crystal & case & method & remark & ¹¹⁵In quadrupole coupling C_Q (eQV_zz/h) [MHz] & quadrupolar asymmetry parameter η_Q \\
\hline
low-density a-InGaZnO4 (ρ = 5.53 g/cm³) & In atom (bonded to 6 O at 2.07 to 2.65 Å), defect-free, quenched sample 6 & r2SCAN meta-GGA & such values missed their lab check, which had only other elements; a learned potential made the glass & 330 & 0.30 \\